triclinic CsSrFe2Br8 in P-1, No. 2; r2SCAN+U+rVV10; net magnetic moment μ: 0.00 μB per atom
La2ONBr in C2/m; r2SCAN shifted to the HSE06 gap; long-wavelength index of refraction: 2.14; high-frequency dielectric constant: 4.58; refractive index at 589 nm: 2.22; optical birefringence (λ → ∞): 0.150; birefringence value (Δn) at λ = 589 nm: 0.162; Abbe value: 20
Tl2CrO4 in Pnma; r2SCAN meta-GGA; Tl 6s orbital occupancy per atom: 1.8; occupied Tl 6s band centre relative to the VBM: -2.56 eV; Tl 6p orbital occupancy per atom: 0.5; occupied Tl 6p band centre relative to the VBM: -3.20 eV; Cr 3d orbital occupancy per atom: 3.9; occupied Cr 3d band centre relative to the VBM: -3.94 eV
rhombohedral Y2RhIr3 in R-3m, No. 166; r2SCAN meta-GGA; g(E_F): 0.52 per eV per atom